First-principles data

| crystal | symmetry | theory | D(E_F) with spin-orbit interaction [per eV per atom] |
|---|---|---|---|
| HfBi | Pmmn | r2SCAN+rVV10 | 0.42 |